Formula & Symmetry & Functional & Vzz at the I nucleus [×10²¹ V/m²] & Electric field gradient asymmetry η at the iodine nucleus & Modulus of the iodine nuclear quadrupole coupling e²Qq/h [MHz] & Highest pure quadrupole resonance frequency of iodine [MHz] \\
\hline
Ag4IBr3 & Pmn21 & r²SCAN+rVV10 & 2.17 & 0.37 & 36.1 & 10.5 \\